initially bare Si(100), with buckled dimers (p(2×2)), after adsorbing 6.8 N per nm², 1.18 nm² cell by r2SCAN+rVV10 (remark: a rebuilt layer, which a real surface needn't reach) -> mean Bader charge (added N bonded to 3 Si) -2.34 e, mean N-Si bond length (added N bonded to 3 Si) 1.766 Å